{"compound": "a-SiO2 (4.1 OH/nm²)", "system": "reaction [C2H5O]* + MoF6 → F* + [C2H5O]MoF5 at a full inhibitor layer of ethanol (bound by EtOH + OH* → C2H5O* + H2O; 3.4 per nm²), at a gas pressure of 10 Pa, in a 1.45 nm² simulation cell", "method": "transition-state theory on HSE06-D3(BJ)//r2SCAN+rVV10", "remark": "not checked against measurements; one patch of a glass that a learned potential made; the slab has a lower form; with estimated vibrations", "log10 of the net rate per site in s⁻¹, ignoring competing reactions (250 °C)": -7.1, "log10 of the net rate per site in s⁻¹, ignoring competing reactions (400 °C)": -5.5, "log10 of the net rate per site in s⁻¹, ignoring competing reactions (550 °C)": -4.5}
{"compound": "clean Ru(0001) surface", "system": "reaction Ru(EtCp)2 → C14H17Ru* + H* (by C-H scission; Ru(EtCp)2 = bis(ethylcyclopentadienyl)ruthenium) at a full inhibitor layer of 1,2,4-triazole (bound by triazole → C2H3N3*; 3.8 per nm²), at a gas pressure of 10 Pa, in a 1.57 nm² simulation cell", "method": "transition-state theory on r2SCAN+rVV10", "remark": "not checked against measurements; an unconfirmed saddle; assumes that the H is carried off; the inhibitors move aside, over an unknown barrier; with estimated vibrations", "log10 of the net rate per site in s⁻¹, ignoring competing reactions (150 °C)": 0.0, "log10 of the net rate per site in s⁻¹, ignoring competing reactions (250 °C)": -0.3, "log10 of the net rate per site in s⁻¹, ignoring competing reactions (350 °C)": -0.5}
{"compound": "amorphous Si3N4 with 4.3 NH2 and 4.3 NH per nm²", "system": "reaction Mo(CO)6 → MoC6O6(NH2)* (in which the surface's Si-N bond parts, with what it took from the surface in brackets) at a full inhibitor layer of hexafluoroacetylacetone (enol) (bound by Hhfac + NH2* → C5HO2F6* + NH3; 1.7 per nm²), 1.16 nm² cell, gas at 10 Pa", "method": "transition-state theory on rev-vdW-DF2//r2SCAN+rVV10", "remark": "not checked against measurements; its edge-sharing tetrahedra may be unusually reactive; one patch of a glass that a learned potential made; the product can fall back, so it assumes a further step that takes 1 s; the slab has a lower form; with estimated vibrations", "log10 of the net rate per site in s⁻¹, ignoring competing reactions (150 °C)": -17.6, "log10 of the net rate per site in s⁻¹, ignoring competing reactions (250 °C)": -15.5, "log10 of the net rate per site in s⁻¹, ignoring competing reactions (350 °C)": -15.1}
{"compound": "amorphous HfO2 with 6.7 OH per nm²", "system": "reaction O-H* + Ru(tmm)(CO)3 → O-Ru(CO)3(tmm·H)* (Ru(tmm)(CO)3 = tricarbonyl(trimethylenemethane)ruthenium) at a full inhibitor layer of bis(dimethylamino)dimethylsilane (bound by SiMe2(NMe2)2 + H* → SiC4H12N* + C2H7N; 1.7 per nm²), 1.19 nm² cell, gas at 10 Pa", "method": "transition-state theory on rev-vdW-DF2//r2SCAN+rVV10", "remark": "not checked against measurements; one patch of a glass that a learned potential made; the product can fall back, so it assumes a further step that takes 1 s; with estimated vibrations", "log10 of the net rate per site in s⁻¹, ignoring competing reactions (150 °C)": -31.2, "log10 of the net rate per site in s⁻¹, ignoring competing reactions (250 °C)": -28.0, "log10 of the net rate per site in s⁻¹, ignoring competing reactions (350 °C)": -25.8}
{"compound": "amorphous Al2O3 with 7.2 OH per nm²", "system": "reaction SiCl4 → SiCl3* + Cl*, 1.11 nm² cell, gas at 10 Pa", "method": "transition-state theory on r2SCAN+rVV10", "remark": "this method missed its lab check on sticking probabilities; a higher saddle may lie on the way; a product has no bond to the surface, and might desorb; includes a surface proton's move; one patch of a glass that a learned potential made; other bonds change too; the product can fall back, so it assumes a further step that takes 1 s; the slab has a lower form; with estimated vibrations", "log10 of the net rate per site in s⁻¹, ignoring competing reactions (150 °C)": 0.2, "log10 of the net rate per site in s⁻¹, ignoring competing reactions (250 °C)": -2.4, "log10 of the net rate per site in s⁻¹, ignoring competing reactions (350 °C)": -4.2, "log10 of the net rate per site in s⁻¹, ignoring competing reactions (450 °C)": -5.4}
{"compound": "clean W(110) surface", "system": "reaction Ru(tmm)(CO)3 → C7H5O3Ru* + H* (by C-H scission; Ru(tmm)(CO)3 = tricarbonyl(trimethylenemethane)ruthenium) at a full inhibitor layer of trimethoxy(propyl)silane (bound by Si(nPr)(OMe)3 → SiC5H13O2* + CH2O* + ½ H2; 2.0 per nm²), less one molecule per cell,, at a gas pressure of 10 Pa, in a 1.48 nm² simulation cell", "method": "transition-state theory on optB88-vdW//r2SCAN+rVV10", "remark": "not checked against measurements; the reference layer relaxed to a lower form; with estimated vibrations", "log10 of the net rate per site in s⁻¹, ignoring competing reactions (150 °C)": 4.2, "log10 of the net rate per site in s⁻¹, ignoring competing reactions (250 °C)": 4.2, "log10 of the net rate per site in s⁻¹, ignoring competing reactions (350 °C)": 4.1}